Computed values

Fe3CoB3 (Pnma, no. 62) was studied in r²SCAN, where its density equals 7.21 g/cm³, its energy above competing phases equals 27 meV/atom, its cohesive energy equals 5.56 eV/atom and its states at Fermi level equals 0.47 per eV per atom.
Within r²SCAN, GaTi3N4 (Pm, no. 6) is found to have a density of 5.27 g/cm³, an energy above competing phases of 192 meV/atom, a cohesive energy of 5.93 eV/atom and a states at Fermi level of 0.28 per eV per atom.
Within r2SCAN+rVV10, K4Re2OCl10 (I4/mmm, no. 139) is found to have a density of 3.51 g/cm³, an energy above competing phases of 16 meV/atom and a cohesive energy of 3.80 eV/atom.
CaNiN2 (Ibam, no. 72) was studied in r²SCAN, where its density equals 3.24 g/cm³, its energy above competing phases equals 105 meV/atom, its cohesive energy equals 4.55 eV/atom and its states at Fermi level equals 0.11 per eV per atom.
ZnSi3P2 (C2, no. 5) was studied in LAK, where its density equals 2.95 g/cm³ and its energy above competing phases equals 17 meV/atom.
Within r²SCAN, HfNb3Fe4Al16 (P4/mmm) is found to have a density of 5.16 g/cm³, a cohesive energy of 4.60 eV/atom and a states at Fermi level of 0.338 per eV per atom.
Ti2CN (R-3m) was studied in r²SCAN, where its density equals 5.16 g/cm³, its energy above competing phases equals 8 meV/atom, its cohesive energy equals 6.94 eV/atom and its states at Fermi level equals 0.33 per eV per atom.
SrCu2Sn2Bi4 (P2/m) was studied in r²SCAN, where its density equals 8.46 g/cm³, its energy above competing phases equals 45 meV/atom, its cohesive energy equals 2.99 eV/atom and its states at Fermi level equals 0.26 per eV per atom.